The (010) facet of monoclinic NbVO₅ in P2₁/m (5.5 Å thick) was studied in PBEsol+U (remark: doubtful: it includes the strain energy of another functional's geometry), where its surface energy equals 0.66 J/m².